Computed values

We ran r2SCAN meta-GGA on the Mg_Ge^{×} defect in Ga2MgGeN4 [I-4] (32-atom cell) and found that its largest spin moment on one atom is 0.286 μB.